Calculated properties

formula; space group; system; functional; remark; magnetization M [μB/atom]
Co; -; (0001) slab, approx. thickness 12 Å, Ir instead of the outermost Co; DFT-LDA; -; 1.13
Se2V; P-3m1, trigonal; -; vdW-DF-cx; -; 0.00
V2CoNiSiGe; I212121; -; r2SCAN meta-GGA; -; 0.17
Rh2Co2NiPtAl6; Imm2; -; DFT (PBEsol); -; 0.12
C2WZr; -; (11-20) slab, ca. 9 Å thick, in the ordered crystal's own setting, outermost W sites occupied by Ti; DFT-LDA; -; 0.00
TiInO3; R3c; -; PW91; -; 0.13
B2 CoFe (110); Pm-3m, cubic; film thickness 8.0 Å; DFT (PBEsol); -; 2.27
Fe; -; (110) slab, approx. thickness 8 Å, Co instead of the outermost Fe; WC; -; 2.17
B31 MnP (100); -; film thickness 5.2 Å; DFT (PBE); -; 1.21
L10 NiPd; P4/mmm; (110) surface, 7.7 Å film; DFT (PBE); -; 0.59
CoRh (010); Amm2, orthorhombic; film thickness 3.7 Å; r2SCAN meta-GGA; -; 1.64
Li6VBr2Cl6; Fm-3m; -; DFT-LDA; -; 0.20
H2CoO2; P-3m1; sheet, 2 layers; rev-vdW-DF2; -; 0.60
Ni3Te8V; C2/m, monoclinic; nanosheet, 1-layer-thick film; rVV10; -; 0.14
HfSi6Ta2; -; (001) slab, ~13 Å thick ({0001} of the parent hexagonal lattice), outermost Si replaced by V; DFT (PBEsol); -; 0.19
MnP2Se6Sn; -; nanosheet; HSE06 hybrid DFT; -; 0.50
CuNi2 (100); I4/mmm, tetragonal; film thickness 6.2 Å; DFT (PBE); -; 0.37
alpha-O4Sr2V (001); -; film thickness 6.3 Å; r2SCAN meta-GGA; -; 0.14
FeMoSi2; P2_1, monoclinic; -; vdW-DF-cx; -; 0.04
Co3V (100); I4/mmm, tetragonal; film thickness 5.2 Å; rev-vdW-DF2; doubtful; 0.53
BiIMnSe2; C2/m, monoclinic; -; DFT (PBE); -; 1.00
CrFeRh2; Pmmm, orthorhombic; -; DFT-LDA; doubtful; 0.50
Fe3MnPtNi; P4mm; (110) surface, 5.4 Å film; DFT (PBEsol); -; 2.23
L10 NiPt (110); -; film thickness 3.8 Å; LDA (VWN); -; 0.58
NbO8Ti2Zr; C222, orthorhombic; -; DFT-LDA; -; 0.00
tetrataenite (FeNi); -; (110) facet, film thickness 5.3 Å; DFT (PBEsol); -; 1.73
F6K2Rh; -; (10-10) slab, slab thickness of about 10 Å; r2SCAN meta-GGA; -; 0.11
CdMnTe2 (100); Pmn2_1, orthorhombic; film thickness 9.2 Å; PBE+U; not the ground state; 1.25
Fe2CoNi; I-4m2; (100) surface, 5.3 Å film; DFT (PBE); -; 2.04
AuMn2Ni (110); P4/mmm, tetragonal; film thickness 4.2 Å; DFT (PBE); -; 2.26
CoCuNi (110); I4mm, tetragonal; film thickness 8.8 Å; DFT (PBE); -; 0.79
SeTeV; P-3m1, trigonal; nanosheet, 2 ML; DFT-LDA; -; 0.29